According to r2SCAN, LiTaNb2N4 (221) (space group Pbcn) has a surface energy γ of 2.4 J m⁻².